* MgHg7S2Te6 (space group Pm, No. 6): PET-OMat-S (machine-learned potential) bulk modulus B 28 GPa